First-principles data

## ordered KTlSe0.5S1.5 [Fmm2]
PBEsol results
electron effective mass m*: 0.27 m0

## AgZnInS3 [Cm]
optB88-vdW+U results
electron effective mass m*: 0.12 m0